Calculated properties

Calculations on a Zn atom (bonded to 4 O at 1.88 to 2.07 Å) in amorphous Ga-Zn oxide (Ga:Zn = 2:1) (defect-free, quenched sample 1) with r2SCAN (remark: such values missed their lab check; a learned potential made the glass) yield a C_Q(⁶⁷Zn) of -28.4 MHz and an electric-field-gradient (EFG) asymmetry η of 0.78.
Calculations on a Zn atom (bonded to 4 O at 1.94 to 2.08 Å) in In-Ga-Zn oxide (amorphous, 3:1:2 metal atomic ratio) (quenched structure 1, no defects) with LAK on r2SCAN geometries (remark: such values missed their lab check; a learned potential made the glass) yield a C_Q(⁶⁷Zn) of 17.6 MHz.
Calculations on a Zn atom (with a share of the trapped electrons; neighbours O at 2.00, 2.01, 2.14 and 2.15 Å; nearest metal In at 2.72 Å; 5.16 Å from the defect) at an O vacancy holding one H (charge -1; as H on metal; the missing O was bonded to 2 In and 2 Ga; nearest metals Ga at 2.1 Å, In at 2.4 Å, Ga at 2.4 Å, In at 2.8 Å and In at 3.2 Å) in amorphous InGaZnO4 quenched at 270 K/ps with LAK on r2SCAN geometries (remark: such values missed their lab check; a learned potential made the glass; it may ionize in a larger cell; metals trap two of the electrons, and in HSE06 such forms are almost never as stable as charge +1; includes a lasting rearrangement of the glass; the sign means little, as η is near 1) yield a C_Q(⁶⁷Zn) of 14.8 MHz and an electric-field-gradient (EFG) asymmetry η of 0.97.
Calculations on a Zn atom (bonded to 5 O; 2.81 Å from the defect) at an O vacancy holding one H (charge -1; as H on metal; the missing O was bonded to 1 In and 3 Zn; nearest metals Zn at 1.6 Å, Zn at 1.8 Å, In at 2.0 Å, Zn at 2.2 Å and Zn at 3.1 Å) in amorphous In-Ga-Zn oxide (In:Ga:Zn = 5:1:6) with HSE06 on r2SCAN geometries (remark: such values missed their lab check; a learned potential made the glass; it may ionize in a larger cell; metals trap two of the electrons, and in HSE06 such forms are almost never as stable as charge +1) yield a C_Q(⁶⁷Zn) of 28.5 MHz.
With LAK on r2SCAN geometries, we obtain for a Zn atom (bonded to 5 O; to 6 O without the defect; 3.30 Å from the defect) at an O vacancy (charge +2; the missing O was bonded to 1 In and 3 Zn; nearest metals Zn at 2.0 Å, Zn at 2.3 Å, In at 2.4 Å, Zn at 2.6 Å and Zn at 3.3 Å) in amorphous In-Ga-Zn oxide (In:Ga:Zn = 1:1:4) (remark: such values missed their lab check; a learned potential made the glass) a C_Q(⁶⁷Zn) of 17.1 MHz.
With HSE06 on r2SCAN geometries, we obtain for a Zn atom (bonded to 4 O; 3.39 Å from the defect) at interstitial H (charge -1; as H on metal; nearest metals Zn at 1.7 Å, In at 2.0 Å, Zn at 2.5 Å, Ga at 3.1 Å and Zn at 3.1 Å) in amorphous In-Ga-Zn oxide (In:Ga:Zn = 1:1:2) (remark: such values missed their lab check; a learned potential made the glass; usually not the lowest form at this charge) a C_Q(⁶⁷Zn) of 30.3 MHz.
Calculations on a Zn atom (bonded to 4 O at 1.93 to 2.11 Å) in In-Ga-Zn oxide (amorphous, 1:3:6 metal atomic ratio) (quenched structure 3, no defects) with LAK on r2SCAN geometries (remark: such values missed their lab check; a learned potential made the glass) yield a C_Q(⁶⁷Zn) of 21.8 MHz.
With r2SCAN, we obtain for a Zn atom (bonded to 4 O; 3.73 Å from the defect) at an O vacancy holding one H (charge +1; as H on metal; the missing O was bonded to 2 In and 1 Zn; nearest metals Zn at 1.8 Å, In at 2.1 Å, Zn at 2.7 Å, In at 2.7 Å and Zn at 2.9 Å) in In-Zn-O in the amorphous phase (In:Zn at. ratio 1:3) (remark: such values missed their lab check; a learned potential made the glass; includes a lasting rearrangement of the glass) a C_Q(⁶⁷Zn) of 19.9 MHz and an electric-field-gradient (EFG) asymmetry η of 0.54.